Calculated properties

At the r2SCAN meta-GGA level, BFe2Pt6 in Fm-3m shows a net moment of 0.0 μB per atom.

At the r2SCAN+U level, Mn7O48P12Sb in P1 shows a net moment of 0.0 μB per atom.

At the r2SCAN meta-GGA level, CoGe2RhY in I-4m2 shows a net moment of 0.0 μB per atom.

According to r2SCAN meta-GGA, YMg2Cr3S8 in R-3m has a net moment of 0.0 μB per atom.

According to r2SCAN meta-GGA, Mg2O6RuZn in R3 has a net moment of 0.2 μB per atom.

According to r2SCAN meta-GGA, Cs2GdO4Y in P-3m1 has a net moment of 0.0 μB per atom.

At the r2SCAN meta-GGA level, Ni3Pd5 in P4/mmm shows a net moment of 0.6 μB per atom.

According to r2SCAN+rVV10, Ce3Na5Te8 in R-3m has a net moment of 0.0 μB per atom.

At the r2SCAN meta-GGA level, AlFe2 in C2/m shows a net moment of 1.7 μB per atom.

According to r2SCAN meta-GGA, Am3Ga4LaO12 in Pm has a net moment of 0.9 μB per atom.

According to r2SCAN+U, kaliochalcite (Cu2H3KO10S2) has a net moment of 0.0 μB per atom.

According to r2SCAN meta-GGA, GaGd4S9Sb in Aea2 has a net moment of 0.0 μB per atom.

According to r2SCAN+U, KFe(SO4)2·H2O in P21/m has a net moment of 0.0 μB per atom.

At the r2SCAN meta-GGA level, AlBa6Zn2 in Immm shows a net moment of 0.1 μB per atom.

According to r2SCAN meta-GGA, Mn2Ga3 in P-3m1 has a net moment of 1.3 μB per atom.

At the r2SCAN+rVV10 level, GeTe6V in C2/m shows a net moment of 0.0 μB per atom.

At the r2SCAN meta-GGA level, Ti3MoMn2 in P4/mmm shows a net moment of 0.0 μB per atom.

At the r2SCAN meta-GGA level, La2NpN4 in Pbam shows a net moment of 0.0 μB per atom.

At the r2SCAN+U level, B2CrO4 in C2/c shows a net moment of 0.0 μB per atom.

According to r2SCAN meta-GGA, NiFe2S4 in Fd-3m has a net moment of 0.0 μB per atom.

According to r2SCAN meta-GGA, B2Cr2Ir in Pnnm has a net moment of 0.0 μB per atom.

At the r2SCAN meta-GGA level, Mn2Na2S3 in C2/c shows a net moment of 0.0 μB per atom.

According to r2SCAN meta-GGA, Bi2O6Os in P-1 has a net moment of 0.0 μB per atom.

At the r2SCAN meta-GGA level, MoN3Pu in P2_1/m shows a net moment of 0.0 μB per atom.